First-principles data

With r²SCAN on HSE06 geometries, we obtain for Sb at the N position (Sb_N) in wurtzite AlN (charge +3, spin 3/2, about C3v symmetry, nucleus: N with 4 Al at 1.83 to 1.92 Å, 3.17 Å from the atom with the most spin, mean of 6 alike) (remark: the ground state is unsure; in a test radical the isotropic part was over 25% off the all-electron value) a ¹⁴N isotropic hyperfine coupling constant of 4.14 MHz and a ¹⁴N dipolar HFCC A_dip (A∥ = A_iso + 2A_dip) of 1.63 MHz.